| Compound | Space group | Functional | States at the Fermi level [per eV per atom] |
|---|---|---|---|
| Y8GeTe4S3 | R-3m | r2SCAN+rVV10 | 0.41 |
| Y3Ir2PtIn2Sn | Amm2 | r2SCAN | 0.72 |
| Rh5Ga2As | Pbam | r2SCAN | 0.67 |
| SrCo12B6 | R-3m | r2SCAN | 0.47 |
| Sc2Ni6Al | P-3m1 | r2SCAN | 0.55 |
| LuPt | Pnma | r2SCAN | 0.52 |
| ordered Hf0.5Zr0.5Si | Amm2 | r2SCAN | 0.23 |
| Ni6ZnAl5 | Cmmm | r2SCAN | 0.43 |
| CaAuSn | Imm2 | r2SCAN | 0.33 |
| V4AlC2P | P-6m2 | r2SCAN | 0.41 |
| Mn2Rh9Pd | P4/mmm | r2SCAN | 1.20 |
| Sr2RhIr2 | Immm | r2SCAN | 0.46 |
| CaRuAsF | P4/nmm | r2SCAN | 0.22 |
| Nb2PdPt9 | P4/mmm | r2SCAN | 0.57 |
| CoNi5Rh4 | C2/m | r2SCAN | 0.87 |
| LaCe2AcN4 | P2/m | r2SCAN | 0.59 |